Computed values

constrained RPA (on PBEsol's bands without spin) run on AgSe2O5 (C2/c) finished: repulsion U in the frontier d bands by constrained RPA = 2.3 eV, ratio U/W of the frontier d bands by constrained RPA = 2.07, ratio of the cost of moving an electron between two ions to its orbitals' spread by hopping = 1.76
constrained RPA (on PBEsol's bands without spin) run on Li2TcO3 (C2/m) finished: repulsion U in the frontier d bands by constrained RPA = 2.3 eV, Hund's coupling J in the frontier d bands by constrained RPA = 0.28 eV, ratio U/W of the frontier d bands by constrained RPA = 1.57
constrained RPA (on PBEsol's bands without spin) run on Li2CuF4 (Cmce) finished: repulsion U in the frontier d bands by constrained RPA = 4.6 eV, Hund's coupling J in the frontier d bands by constrained RPA = 0.57 eV, ratio U/W of the frontier d bands by constrained RPA = 2.56, ratio of the cost of moving an electron between two ions to its orbitals' spread by hopping = 2.39
constrained RPA (on PBEsol's bands without spin) run on Cu(OH)F (P21/c) finished: repulsion U in the frontier d bands by constrained RPA = 2.9 eV, ratio U/W of the frontier d bands by constrained RPA = 2.96, ratio of the cost of moving an electron between two ions to its orbitals' spread by hopping = 2.80
constrained RPA (on r²SCAN's bands without spin) run on Ru2O5 (C2/c), bands: r2scan finished: repulsion U in the frontier d bands by constrained RPA = 2.0 eV, Hund's coupling J in the frontier d bands by constrained RPA = 0.23 eV, ratio U/W of the frontier d bands by constrained RPA = 0.61, ratio of the cost of moving an electron between two ions to its orbitals' spread by hopping = 0.67
constrained RPA (on r²SCAN's bands without spin) run on CoF3 (I41/amd), bands: r2scan finished: repulsion U in the frontier d bands by constrained RPA = 6.2 eV, Hund's coupling J in the frontier d bands by constrained RPA = 0.52 eV, ratio U/W of the frontier d bands by constrained RPA = 1.51
constrained RPA (on PBEsol's bands without spin) run on CuSO4 (P4/n) finished: repulsion U in the frontier d bands by constrained RPA = 3.5 eV, ratio U/W of the frontier d bands by constrained RPA = 3.58, ratio of the cost of moving an electron between two ions to its orbitals' spread by hopping = 4.23
constrained RPA (on r²SCAN's bands without spin) run on Rb2KFeF6 (Fm-3m), bands: r2scan finished: repulsion U in the frontier d bands by constrained RPA = 6.9 eV, Hund's coupling J in the frontier d bands by constrained RPA = 0.55 eV, ratio U/W of the frontier d bands by constrained RPA = 2.68, ratio of the cost of moving an electron between two ions to its orbitals' spread by hopping = 58.32